Calculated properties

Within HSE06, CoPd3Ni3 (space group Imm2) is found to have a computed band gap of 0.0 eV. Within r2SCAN, a sheet of Mn2TaS6 (space group C2/m, monoclinic) (1-layer slab) (remark: doubtful: the k-mesh, or the interpolation on it, may be too coarse) is found to have a net moment of 0.6 μB/atom. Li replacing Zn (next to 1 Pd and 2 Zn) in Zn4Pd2Ba3 (space group C2/m, monoclinic) (sublattice concentration 1/12) was studied in HSE06, where its density of states within about 0.4 eV of the Fermi level equals 0.534 states/eV per atom. Within vdW-DF-C09, the (110) surface of NiCo4 (space group I4/m, tetragonal) (d_slab = 11.6 Å) is found to have a net moment of 1.4 μB/atom. The (100) surface of AlGa2As3 (space group C2, monoclinic) (d_slab = 18.0 Å) was studied in rSCAN (remark: doubtful: it includes the strain energy of another functional's geometry), where its surface energy equals 0.8 J/m2. Pd substituting for Si in Mg2SiO4 (space group P-3m1) (1 in 6) was studied in r2SCAN+D3(BJ), where its substitution energy equals 9.9 eV. Within r2SCAN, ScAlGe (space group P4/nmm) is found to have a computed band gap of 0.0 eV. Pb substituting for Sn (5-fold site) in Ba2Pd4Sn3Bi (space group C222) (1 in 9) was studied in AM05 (remark: doubtful: it includes the strain energy of another functional's geometry), where its substitution energy equals 0.6 eV.